First-principles data

With HISS, we obtain for a Si vacancy with added 3 H near the interface of nitrided SiO2 on 4H-SiC(11-20) (depth 2.2 Å in 4H-SiC, interface 1) (remark: one site in one model; the same calculation in HSE06 missed its lab check) a +1/0 trap level above the valence band edge of 4H-SiC of 0.69 eV and a 0/-1 trap level above the valence band edge of 4H-SiC of 2.03 eV.

With ωB97M-V//ωB97X-D3(BJ), we obtain for the ligand-exchange pathway from WH(O)F₃ + BH₃ to WH₂(O)F₂ + BH₂F in the gas phase (remark: not checked against measurements) a 298 K reaction enthalpy of -35.4 kJ/mol, a reaction Gibbs free energy (T = 100 °C, p = 1 bar) of -42.2 kJ/mol, a reaction Gibbs free energy (T = 200 °C, p = 1 bar) of -43.8 kJ/mol, a reaction Gibbs free energy (T = 300 °C, p = 1 bar) of -45.2 kJ/mol and a reaction Gibbs free energy (T = 400 °C, p = 1 bar) of -46.6 kJ/mol.

With CCSD(T)//ωB97X-D3(BJ), we obtain for the ligand-exchange pathway from Rh(C₂H₅)Cl₂ + Zn(C₂H₅)₂ to Rh(C₂H₅)₂Cl + Zn(C₂H₅)Cl in the gas phase (remark: not checked against measurements; a ground state's spin is unsure) a 298 K reaction enthalpy of -146.8 kJ/mol.

Calculations on the aqueous cleavage of the Sn-O bond of Sn(OH)3-OSn(OH)3 (a cluster model of SnO2) by acetic acid (3 further explicit waters, etchant at 1 mol/L, a path on which the metal first binds the new group) with ωB97M-V/C-PCM//B3LYP-D4 (remark: this method missed its lab check; the change with temperature is unreliable; the metal has fewer neighbors than in many solids, so may react far more easily than its film; the metal may hold too few waters; ωB97M-V's barriers on metals are below measured ones; forms with a further bridge, which can be much lower, were left out) yield a log₁₀(k_TST/s⁻¹) per bond (80 °C, [etchant] = 1 M) of 4.4.